Calculated properties

compound, symmetry, system, theory, remark, formation enthalpy [eV]
Ca2Rh4InSb3, "P-4m2, #115", "neutral vacant Sb site (4-fold site), 30-atom supercell, elemental reference states", BEEF-vdW, doubtful: it includes the strain energy of another functional's geometry, 1.81
UNi2Al3, "Cmmm, #65", "neutral Ni antisite on the U site, 36-atom supercell, elemental reference states", rVV10, doubtful: it includes the strain energy of another functional's geometry, 2.75
WMo2Se2Te4, P-6m2, "neutral H interstitial, 36-atom cell, from the pure elements", rVV10, -, 0.58
ScAs, "P63/mmc, #194", "neutral vacant Sc site, 32-atom cell, Sc-rich growth conditions", mBEEF, doubtful: it includes the strain energy of another functional's geometry, 5.62